r2SCAN+rVV10//rev-vdW-DF2 predicts that the reaction SiHCl3* → SiHCl2* + Cl* on Si-terminated Mo3Si(110) precovered with 8.9 Cl per nm² (1.35 nm² cell) (remark: the same calculation in rev-vdW-DF2 missed its lab check on clean surfaces' barriers; the saddle has no imaginary mode on a rigid slab; the surface itself rearranges; the layer rearranges into a higher form than its reference, and a lower one may exist; DFT didn't follow the whole path; the saddle is mainly another motion than the bond's breaking; it binds differently on the clean surface; the clean surface's value is doubtful) has a change in transition-state energy from the clean surface, with both energies relative to the gas of 3.65 eV.

r2SCAN+rVV10//rev-vdW-DF2 gives the reaction Cu(hfac)(cod)* → Cu(cyclo[CH2CH2CHCHCH2CHCHCH])(hfac)* + H* on Al-terminated θ-CuAl2(001) precovered with 1.6 hfac per nm² (1.83 nm² cell, cod: 1,5-cyclooctadiene, hfac: hexafluoroacetylacetonate) (remark: the same calculation in rev-vdW-DF2 missed its lab check on clean surfaces' barriers; the barrier may be far too high, as the path may not begin at the reactant's lowest pose; the surface itself rearranges; the layer rearranges into a higher form than its reference, and a lower one may exist; the barrier may be too low, as DFT didn't follow the whole path; it binds differently on the clean surface) a change in transition-state energy from the clean surface, with both energies relative to the gas of 0.97 eV.

r2SCAN+rVV10//rev-vdW-DF2 predicts that the reaction HCOOH* → COOH* + H* on Ru(0001) precovered with 2.5 acac per nm² (1.59 nm² cell, acac: acetylacetonate) (remark: the same calculation in rev-vdW-DF2 missed its lab check on clean surfaces' barriers; the saddle is mainly another motion than the bond's breaking; the clean surface's cell may differ in width) has a change in transition-state energy from the clean surface, with both energies relative to the gas of 0.27 eV.

r2SCAN+rVV10//rev-vdW-DF2 predicts that the reaction Ni(iPr-dad)2* → Ni(CH3CH(CH3)NCHCHNC(CH3)CH3)(iPr-dad)* + H* on Ni/Si-terminated NiSi(111) precovered with 3.9 CH3 per nm² (1.54 nm² cell, iPr-dad: 1,4-diisopropyl-1,4-diazabutadiene) (remark: the same calculation in rev-vdW-DF2 missed its lab check on clean surfaces' barriers; it binds differently on the clean surface) has a change in transition-state energy from the clean surface, with both energies relative to the gas of 1.13 eV.

rev-vdW-DF2 predicts that the reaction Ir(MeCp)(cod)* → Ir(cyclo[CCH2CH2CHCHCH2CH2CH])(MeCp)* + H* on Ir(111) precovered with 3.7 NH per nm² (1.61 nm² cell, cod: 1,5-cyclooctadiene) (remark: this method missed its lab check on clean surfaces' barriers; the layer has a lower arrangement that the search missed; the search may have missed a lower arrangement of the layer; it binds differently on the clean surface; the clean surface's value is doubtful) has a change in transition-state energy from the clean surface, with both energies relative to the gas of 0.96 eV.

rev-vdW-DF2 gives Si2Cl6* dissociating to SiCl2SiCl3* + Cl* on Co/Si-terminated CoSi(100) at 2.6 acac/nm² (1.56 nm² cell, acac: acetylacetonate) (remark: this method missed its lab check on clean surfaces' barriers; getting through the layer probably has a higher barrier; it binds differently on the clean surface; the clean surface's cell may differ in width) a change in transition-state energy from the clean surface, with both energies relative to the gas of 1.86 eV.

r2SCAN+rVV10//rev-vdW-DF2 predicts that Al(C2H5)3* → Al(C2H5)2* + C2H5* on the (111) face of Al3Sc, Al/Sc-terminated, with 2.5 Cp nm⁻² preadsorbed (periodic surface cell of 2.03 square nanometres) (remark: the same calculation in rev-vdW-DF2 missed its lab check on clean surfaces' barriers; the clean surface's cell may differ in width) has a change in transition-state energy from the clean surface, with both energies relative to the gas of 0.54 eV.

optB88-vdW//rev-vdW-DF2 predicts that the reaction Rh(CH2CHCHCH2)(Cp)* → Rh(CH2CHCCH2)(Cp)* + H* on Rh(211) precovered with 7.9 NH per nm² (periodic surface cell of 1.78 square nanometres) (remark: the same calculation in rev-vdW-DF2 missed its lab check on clean surfaces' barriers; it binds differently on the clean surface) has a change in transition-state energy from the clean surface, with both energies relative to the gas of 2.39 eV.

optB88-vdW//rev-vdW-DF2 predicts that the reaction SiH3CH3* → CH3* + SiH3* on Si-terminated TaSi2(10-12) precovered with 3.9 N(CH3)2 per nm² (1.53 nm² cell) (remark: the same calculation in rev-vdW-DF2 missed its lab check on clean surfaces' barriers; the layer rearranges into a higher form than its reference, and a lower one may exist; only an estimate, as no saddle converged; the clean surface's value is doubtful) has a change in transition-state energy from the clean surface, with both energies relative to the gas of 1.74 eV.

RPBE//rev-vdW-DF2 gives the reaction MoH2Cp2* → MoH2(cyclo[CCHCHCHCH])(Cp)* + H* on Si-terminated tetragonal MoSi2(112) precovered with 7.3 H per nm² (1.65 nm² cell) (remark: the clean surface's value is doubtful) a change in transition-state energy from the clean surface, with both energies relative to the gas of -0.02 eV.

r2SCAN+rVV10//rev-vdW-DF2 gives the reaction Ti(N(CH3)2)3(Cp)* → Ti(cyclo[CCHCHCHCH])(N(CH3)2)3* + H* on Si-terminated C54-TiSi2(111) precovered with 7.7 CH3 per nm² (periodic surface cell of 1.82 square nanometres) (remark: the same calculation in rev-vdW-DF2 missed its lab check on clean surfaces' barriers; the barrier may be too high, as the path starts above the reactants' lowest state; the surface itself rearranges; the layer rearranges into a higher form than its reference, and a lower one may exist; the clean surface was searched harder than the layer; it binds differently on the clean surface) a change in transition-state energy from the clean surface, with both energies relative to the gas of 2.34 eV.

r2SCAN+rVV10//rev-vdW-DF2 predicts that the reaction HCN* → CH* + N* on Si-terminated tetragonal WSi2(112) precovered with 12.1 N per nm² (1.24 nm² cell) (remark: the same calculation in rev-vdW-DF2 missed its lab check on clean surfaces' barriers; the layer has a lower arrangement that the search missed; the barrier may be too high, as the path starts above the reactants' lowest state; the saddle has no imaginary mode on a rigid slab; the surface itself rearranges; counts from the reactant's rearranged layer; the top may be too high, as its layer is in a higher form than the reactant's; may include a further rebuilding of the surface; a lower path, on which other bonds change too, may exist; the barrier may be too low, as DFT didn't follow the whole path) has a change in transition-state energy from the clean surface, with both energies relative to the gas of 0.25 eV.

rev-vdW-DF2 gives the surface reaction NH2* → NH* + H* on CsCl-type RuSi (110), Ru/Si-terminated, carrying 14.4 Si per nm² beforehand (periodic surface cell of 0.97 square nanometres) (remark: this method missed its lab check on clean surfaces' barriers) a change in transition-state energy from the clean surface, with both energies relative to the gas of -0.64 eV.

RPBE//rev-vdW-DF2 gives the reaction HCOOH* → COOH* + H* on Mo(110) precovered with 2.9 (CH3)3CN per nm² (1.75 nm² cell) (remark: the clean surface's cell may differ in width) a change in transition-state energy from the clean surface, with both energies relative to the gas of 0.51 eV.

rev-vdW-DF2 predicts that SiH3Cl* → SiH3* + Cl* on the Si-terminated CoSi2(111) surface with 3.4 acac/nm² preadsorbed (1.49 nm² cell, acac: acetylacetonate) (remark: this method missed its lab check on clean surfaces' barriers; the layer has a lower arrangement that the search missed; the surface itself rearranges; the layer rearranges into a higher form than its reference, and a lower one may exist; only an estimate, as no saddle converged; the clean surface's cell may differ in width; it binds differently on the clean surface) has a change in transition-state energy from the clean surface, with both energies relative to the gas of -0.05 eV.

optB88-vdW//rev-vdW-DF2 predicts that the reaction Ni(CH2CHCH2)(Cp)* → Ni(CH2CHCH2)* + (Cp)* on Ni-terminated δ-Ni2Si(100) (axes b < a < c) precovered with 7.6 H per nm² (periodic surface cell of 1.05 square nanometres) (remark: the same calculation in rev-vdW-DF2 missed its lab check on clean surfaces' barriers; the layer rearranges into a higher form than its reference, and a lower one may exist; it binds differently on the clean surface) has a change in transition-state energy from the clean surface, with both energies relative to the gas of 1.07 eV.